With SCAN+rVV10, we obtain for orthorhombic In$_{2}$Al$_{3}$P$_{2}$Sb$_{3}$ (Imm2, No. 44) a directionally averaged hole effective mass (harmonic mean) of 0.174 m₀.
Calculations on an isolated sheet of MoWSSe$_{3}$ with r2SCAN+rVV10 yield a computed maximum gap around the Fermi energy of 1.690 eV and a computed HOMO-LUMO gap of 1.690 eV.